Computed values

We ran HSE06 on Ba₃In₂O₅F₂ (space group I4/mmm, No. 139) and found that its volume is 17 A^3/atom.
We ran r2SCAN on Ca₃La (space group R-3m, No. 166) (no spin) and found that its volume is 42 A^3/atom.
We ran r2SCAN on HfAsTe (space group Immm) and found that its volume is 22 A^3/atom.
We ran r2SCAN on MnPtZn₂ (space group Pmmn, No. 59) and found that its volume is 14 A^3/atom.